DFT results

cubic Ti$_6$InSn intermetallic [Pm$\bar{3}$] by PET-OMAD-S (machine-learned potential) => G$_{Hill}$ 34.91 GPa, E$_{Hill}$ 94.62 GPa, elastic stiffness constant C$_{11}$ 185.3 GPa, elastic stiffness constant C$_{12}$ 70.82 GPa, elastic stiffness constant C$_{44}$ 24.79 GPa, Hill-averaged Poisson ratio 0.355
ZnHgSeTe [P3m1] by DFT (PBEsol) => G$_{Hill}$ 17.31 GPa, E$_{Hill}$ 46.49 GPa, elastic stiffness constant C$_{11}$ 70.07 GPa, elastic stiffness constant C$_{12}$ 39.16 GPa, elastic stiffness constant C$_{13}$ 33.03 GPa, elastic stiffness constant C$_{33}$ 93.91 GPa
tetragonal Mg$_2$TeF$_2$ [I4/mmm] by PET-MAD-S 1.6 (machine-learned potential) => G$_{Hill}$ 28.74 GPa, E$_{Hill}$ 75.42 GPa, elastic stiffness constant C$_{11}$ 172.5 GPa, elastic stiffness constant C$_{12}$ 23.63 GPa, elastic stiffness constant C$_{13}$ 18.33 GPa, elastic stiffness constant C$_{33}$ 140.4 GPa
orthorhombic V$_2$CN [Amm2] by PET-OMat-S (machine-learned potential) => G$_{Hill}$ 133.5 GPa, E$_{Hill}$ 343.8 GPa, Hill-averaged Poisson ratio 0.287, isotropic aggregate V$_P$ 8.993 km s⁻¹, polycrystalline transverse sound velocity 4.912 km s⁻¹, θ$_D$^el 767.5 K
tetragonal ordered In$_{0.5}$Ga$_{0.25}$Al$_{0.25}$Sb [P$\bar{4}$m2] by BEEF-vdW => G$_{Hill}$ 21.57 GPa, E$_{Hill}$ 54.62 GPa, elastic stiffness constant C$_{11}$ 70.84 GPa, elastic stiffness constant C$_{12}$ 17.21 GPa, elastic stiffness constant C$_{13}$ 28.83 GPa, elastic stiffness constant C$_{33}$ 58.68 GPa
Rb2AgAlI6 [Fm-3m] by DFT (PBEsol) => G$_{Hill}$ 9.37 GPa, E$_{Hill}$ 24.92 GPa, elastic stiffness constant C$_{11}$ 38.33 GPa, elastic stiffness constant C$_{12}$ 17.53 GPa, elastic stiffness constant C$_{44}$ 8.74 GPa, Hill-averaged Poisson ratio 0.330
hexagonal TiAgAl intermetallic [P6$_3$/mmc] by EAM (force field) (remark: doubtful: it relaxed to a cell whose proportions differ from the given one's by over 8%) => G$_{Hill}$ 24.84 GPa, E$_{Hill}$ 68.69 GPa, elastic stiffness constant C$_{11}$ 143.3 GPa, elastic stiffness constant C$_{12}$ 84.20 GPa, elastic stiffness constant C$_{13}$ 59.45 GPa, elastic stiffness constant C$_{33}$ 185.1 GPa
orthorhombic calcium tin titanium oxide CaSnTi$_2$O$_6$ [Amm2] by PET-OMAD-S (machine-learned potential) => G$_{Hill}$ 50.65 GPa, E$_{Hill}$ 128.5 GPa, Hill-averaged Poisson ratio 0.268, isotropic aggregate V$_P$ 5.864 km s⁻¹, polycrystalline transverse sound velocity 3.300 km s⁻¹, θ$_D$^el 470.8 K
rhombohedral ordered Hg$_{0.2}$Cd$_{0.6}$Zn$_{0.2}$Te [R3m] by PET-OMat-S (machine-learned potential) => G$_{Hill}$ 14.50 GPa, E$_{Hill}$ 38.21 GPa, elastic stiffness constant C$_{11}$ 56.67 GPa, elastic stiffness constant C$_{12}$ 24.64 GPa, elastic stiffness constant C$_{13}$ 21.79 GPa, elastic stiffness constant C$_{33}$ 65.18 GPa
tetragonal CdHfZn intermetallic [I4mm] by PET-OMat-S (machine-learned potential) => G$_{Hill}$ 40.11 GPa, E$_{Hill}$ 104.2 GPa, elastic stiffness constant C$_{11}$ 127.9 GPa, elastic stiffness constant C$_{12}$ 75.77 GPa, elastic stiffness constant C$_{13}$ 65.97 GPa, elastic stiffness constant C$_{33}$ 108.8 GPa
Li3Co4Ni2Ge3 [Imm2] by PET-OMat-S (machine-learned potential) => G$_{Hill}$ 79.47 GPa, E$_{Hill}$ 201.7 GPa, largest normal-mode wavenumber at the simulation cell's Brillouin-zone center 482.0 1/cm, mixing energy relative to LiCo$_2$Ge and LiNi$_2$Ge in the Fm$\bar{3}$m structure -12.46 meV per atom, Hill-averaged Poisson ratio 0.269, isotropic aggregate V$_P$ 5.838 km s⁻¹
BaAg3Ge [I4mm] by PET-OMAD-S (machine-learned potential) => G$_{Hill}$ 16.70 GPa, E$_{Hill}$ 45.88 GPa, elastic stiffness constant C$_{11}$ 104.6 GPa, elastic stiffness constant C$_{12}$ 23.40 GPa, elastic stiffness constant C$_{13}$ 52.30 GPa, elastic stiffness constant C$_{33}$ 79.12 GPa
rhombohedral tin zirconium bromide SnZrBr$_6$ [R$\bar{3}$] by PET-OMAD-S (machine-learned potential) => G$_{Hill}$ 10.15 GPa, E$_{Hill}$ 25.09 GPa, elastic stiffness constant C$_{11}$ 28.79 GPa, elastic stiffness constant C$_{12}$ 5.48 GPa, elastic stiffness constant C$_{13}$ 11.51 GPa, elastic stiffness constant C$_{33}$ 28.80 GPa
rhombohedral KAg2AsCl6 [R-3] by PET-MAD-S 1.6 (machine-learned potential) => G$_{Hill}$ 6.66 GPa, E$_{Hill}$ 17.61 GPa, elastic stiffness constant C$_{11}$ 35.73 GPa, elastic stiffness constant C$_{12}$ 17.98 GPa, elastic stiffness constant C$_{13}$ 9.67 GPa, elastic stiffness constant C$_{33}$ 17.23 GPa
rhombohedral Sr2AsBr [R-3m] by PET-OMAD-S (machine-learned potential) => G$_{Hill}$ 17.86 GPa, E$_{Hill}$ 44.27 GPa, elastic stiffness constant C$_{11}$ 59.02 GPa, elastic stiffness constant C$_{12}$ 16.84 GPa, elastic stiffness constant C$_{13}$ 17.02 GPa, elastic stiffness constant C$_{33}$ 39.56 GPa
NiSc [Cmcm] by SevenNet-l3i5 (machine-learned potential) => G$_{Hill}$ 14.19 GPa, E$_{Hill}$ 40.17 GPa, Hill-averaged Poisson ratio 0.416, isotropic aggregate V$_P$ 4.367 km s⁻¹, polycrystalline transverse sound velocity 1.659 km s⁻¹, θ$_D$^el 219.2 K
Ir4NbV3 [I4/mmm] by SevenNet-0 (machine-learned potential) => G$_{Hill}$ 44.37 GPa, E$_{Hill}$ 126.2 GPa, elastic stiffness constant C$_{11}$ 316.8 GPa, elastic stiffness constant C$_{12}$ 226.0 GPa, elastic stiffness constant C$_{13}$ 259.9 GPa, elastic stiffness constant C$_{33}$ 326.9 GPa
monoclinic VNbMgO$_2$F$_8$ [Cm] by HSE06+D3(BJ) => G$_{Hill}$ 11.50 GPa, E$_{Hill}$ 29.87 GPa, largest normal-mode wavenumber at the simulation cell's Brillouin-zone center 1178 1/cm, mixing energy relative to MgV$_2$O$_2$F$_8$ and MgNb$_2$O$_2$F$_8$ in the C2/m structure 2.650 meV per atom, Hill-averaged Poisson ratio 0.299
LiH [Fm-3m] by DFT (PBEsol) => G$_{Hill}$ 44.69 GPa, E$_{Hill}$ 95.63 GPa, elastic stiffness constant C$_{11}$ 90.20 GPa, elastic stiffness constant C$_{12}$ 10.50 GPa, elastic stiffness constant C$_{44}$ 48.24 GPa, Hill-averaged Poisson ratio 0.070 [lab value: shear modulus 35 GPa (polycrystal, 298 K, 7Li isotope, ultrasound), Young's modulus 76 GPa (polycrystal, 298 K, 7Li isotope, ultrasound), C11 65.31 GPa (single crystal, 298 K, natural Li isotopes, adiabatic), C12 15.4 GPa (single crystal, 298 K, 7Li isotope, adiabatic), C44 45.9 GPa (single crystal, 298 K, 7Li isotope, adiabatic), Poisson's ratio 0.08 (polycrystal, 298 K, 7Li isotope, ultrasound)]
tetragonal Pt$_2$Cu$_5$Ni intermetallic [I4/mmm] by EAM (force field) => G$_{Hill}$ 55.79 GPa, E$_{Hill}$ 151.1 GPa, largest normal-mode wavenumber at the simulation cell's Brillouin-zone center 283.4 1/cm, mixing energy relative to PtNi$_3$ and PtCu$_3$ in the Pm$\bar{3}$m structure 2.342 meV per atom, Hill-averaged Poisson ratio 0.354, isotropic aggregate V$_P$ 4.268 km s⁻¹
cubic calcium tin oxide Ca$_6$SnO$_8$ [Fm$\bar{3}$m] by PET-OMAD-S (machine-learned potential) => G$_{Hill}$ 68.01 GPa, E$_{Hill}$ 167.5 GPa, elastic stiffness constant C$_{11}$ 196.7 GPa, elastic stiffness constant C$_{12}$ 57.74 GPa, elastic stiffness constant C$_{44}$ 67.04 GPa, Hill-averaged Poisson ratio 0.232
rhombohedral ordered Cd$_{0.75}$Zn$_{0.25}$S$_{0.5}$Te$_{0.5}$ [R3m] by DFT (PBEsol) => G$_{Hill}$ 17.18 GPa, E$_{Hill}$ 46.38 GPa, elastic stiffness constant C$_{11}$ 79.38 GPa, elastic stiffness constant C$_{12}$ 38.71 GPa, elastic stiffness constant C$_{13}$ 34.77 GPa, elastic stiffness constant C$_{33}$ 88.53 GPa
CaYCuS3 [C2/m] by SevenNet-l3i5 (machine-learned potential) => G$_{Hill}$ 31.28 GPa, E$_{Hill}$ 79.54 GPa, Hill-averaged Poisson ratio 0.271, isotropic aggregate V$_P$ 5.142 km s⁻¹, polycrystalline transverse sound velocity 2.880 km s⁻¹, θ$_D$^el 344.9 K
orthorhombic RuPdCaSiGe [C222$_1$] by PET-OMat-S (machine-learned potential) => G$_{Hill}$ 57.54 GPa, E$_{Hill}$ 145.9 GPa, largest normal-mode wavenumber at the simulation cell's Brillouin-zone center 351.8 1/cm, mixing energy relative to CaPdRuGe$_2$ and CaPdRuSi$_2$ in the I$\bar{4}$m2 structure -2.798 meV per atom, Hill-averaged Poisson ratio 0.268, isotropic aggregate V$_P$ 5.296 km s⁻¹
monoclinic Ag2SnSTeSe [Cc, #9] by DFT (PBEsol) => G$_{Hill}$ 13.18 GPa, E$_{Hill}$ 36.35 GPa, largest normal-mode wavenumber at the simulation cell's Brillouin-zone center 278.9 1/cm, mixing energy relative to Ag$_2$SnSSe$_2$ and Ag$_2$SnSTe$_2$ in the Cmc21 structure 2.015 meV per atom, Hill-averaged Poisson ratio 0.379, isotropic aggregate V$_P$ 3.413 km s⁻¹
tetragonal InKF$_2$Cl$_2$ [P4/mmm] by PET-MAD-S 1.6 (machine-learned potential) => G$_{Hill}$ 15.37 GPa, E$_{Hill}$ 41.52 GPa, elastic stiffness constant C$_{11}$ 128.3 GPa, elastic stiffness constant C$_{12}$ 10.83 GPa, elastic stiffness constant C$_{13}$ 15.94 GPa, elastic stiffness constant C$_{33}$ 81.75 GPa
rhombohedral Mo$_2$Co$_3$Cu intermetallic [R$\bar{3}$m] by SevenNet-l3i5 (machine-learned potential) => G$_{Hill}$ 103.7 GPa, E$_{Hill}$ 272.3 GPa, elastic stiffness constant C$_{11}$ 424.6 GPa, elastic stiffness constant C$_{12}$ 175.9 GPa, elastic stiffness constant C$_{13}$ 169.9 GPa, elastic stiffness constant C$_{33}$ 321.2 GPa
tetragonal yttrium zirconium lead antimonide Y$_4$Zr$_4$PbSb$_3$ [I4mm] by PET-MAD-S 1.6 (machine-learned potential) => G$_{Hill}$ 34.57 GPa, E$_{Hill}$ 88.78 GPa, largest normal-mode wavenumber at the simulation cell's Brillouin-zone center 214.7 1/cm, mixing energy relative to YZrPb and YZrSb in the P4/nmm structure 5.298 meV per atom, Hill-averaged Poisson ratio 0.284, isotropic aggregate V$_P$ 4.080 km s⁻¹
monoclinic GaInSTe$_2$ [Cc] by PET-OMat-S (machine-learned potential) => G$_{Hill}$ 12.46 GPa, E$_{Hill}$ 30.08 GPa, largest normal-mode wavenumber at the simulation cell's Brillouin-zone center 346.9 1/cm, mixing energy relative to Ga$_2$STe$_2$ and In$_2$STe$_2$ in the Cc structure 2.183 meV per atom, Hill-averaged Poisson ratio 0.207, isotropic aggregate V$_P$ 2.664 km s⁻¹
tetragonal ordered Cs$_{0.5}$Rb$_{0.5}$CaAs$_{0.5}$Sb$_{0.5}$ [P4mm] by DFT-LDA => G$_{Hill}$ 11.04 GPa, E$_{Hill}$ 28.46 GPa, elastic stiffness constant C$_{11}$ 45.57 GPa, elastic stiffness constant C$_{12}$ 6.90 GPa, elastic stiffness constant C$_{13}$ 15.14 GPa
monoclinic Sc$_2$LaH$_3$At$_6$ [Cm] by PET-MAD-S 1.6+D3(BJ) (machine-learned potential) => G$_{Hill}$ 15.94 GPa, E$_{Hill}$ 40.55 GPa, Hill-averaged Poisson ratio 0.272
Sc6InAgZn4 [I4/mmm] by MACE-MPA-0 (machine-learned potential) => G$_{Hill}$ 37.27 GPa, E$_{Hill}$ 93.60 GPa, elastic stiffness constant C$_{11}$ 130.7 GPa, elastic stiffness constant C$_{12}$ 8.39 GPa, elastic stiffness constant C$_{13}$ 52.76 GPa, elastic stiffness constant C$_{33}$ 85.35 GPa